Calculated properties

Calculations on Ru₃Co₂Rh₃ (space group Pmm2, orthorhombic) with BEEF-vdW yield a density of states within about 0.2 eV of the Fermi level of 1.324 states/eV per atom, a spin polarisation near the Fermi level of 5.38 % and a largest spin moment on one atom of 1.539 μB. With PBEsol, we obtain for NbFeAs (space group P6̄2m, hexagonal) (remark: not the ground state) a shear modulus (Hill average) of 95.68 GPa, a Young's modulus (Hill average) of 252.1 GPa, an elastic constant C11 of 350.5 GPa, an elastic constant C12 of 154.5 GPa, an elastic constant C13 of 182.4 GPa and an elastic constant C33 of 329.9 GPa. With PET-OMat-S (machine-learned potential), we obtain for Ti₃FeCu (space group Fmmm, orthorhombic) a volume of 15 Å³ per atom. With HSE06, we obtain for Zr₄Si₂CN (space group P3̄m1, trigonal) a volume of 16 Å³ per atom. Calculations on CoAu6Al (space group P4/mmm) with EAM (force field) (remark: not the ground state) yield a shear modulus (Hill average) of 32.93 GPa, a Young's modulus (Hill average) of 92.22 GPa, an elastic constant C11 of 181.2 GPa, an elastic constant C12 of 141.9 GPa, an elastic constant C13 of 140.5 GPa and an elastic constant C33 of 176.5 GPa. With r2SCAN+rVV10, we obtain for hexagonal strontium nickelate a volume of 12 Å³ per atom. Calculations on Cd4SSe3 (space group C2/m) with r²SCAN yield a formation energy of -0.7 eV per atom. With PBEsol, we obtain for La3Pt3Bi4 (space group I-43d) (+2% biaxial strain in the (001) plane) a volume of 26 Å³ per atom. With GW (G0W0@HSE06), we obtain for B₂Al₃N₄P (space group I4̄m2, tetragonal) a calculated smallest direct gap of 2.628 eV. With r²SCAN, we obtain for Pt₃Ni₅Ge₃Si₅ (space group Cm, monoclinic) (at 3 GPa) a lattice constant a of 10.65 Å, a lattice constant b of 6.909 Å, a lattice constant c of 7.887 Å, a density of 9.552 g/cm³, a mean distance to the nearest neighbour of 2.327 Å and a shortest distance from Pt to its first shell of neighbours of 2.380 Å. With G0W0+BSE, we obtain for hafnium oxide (space group Pbcn, orthorhombic) a refractive index at 589 nm with excitons of 2.141. In experiments on HfO2 (phase not stated), the refractive index is 1.95 (infrared). Calculations on BaCu₂O₂ (space group I4₁/amd, tetragonal) ([001] axis strained uniaxially by +1%) with rigid-ion Morse (force field) (remark: doubtful: it relaxed to a cell whose proportions differ from the given one's by over 8%) yield an energy relative to the unstrained cell of 0.569 meV/atom and a uniaxial stress, positive in tension of 1.123 GPa. Calculations on aluminum (space group Im3̄m, cubic) (at 10 GPa) with LDA yield a density of states within about 0.2 eV of the Fermi level of 0.387 states/eV per atom and a mean Fermi velocity of 15.98 10⁵ m/s. With OFR2, we obtain for Mg₂SnSi₂O₈ (space group C2/m, monoclinic) a hole mass (harmonic mean over directions) of 2.819 m_e. Calculations on C₁₆H₁₅ (space group P1̄, triclinic) with r2SCAN+D3(BJ) (remark: doubtful) yield a mean electron effective mass of 1.92 electron masses. With PBEsol, we obtain for YSc₂In₂N₅ (space group R3m, rhombohedral) ([0001] axis strained uniaxially by +1.5%) a calculated smallest direct gap of 1.567 eV.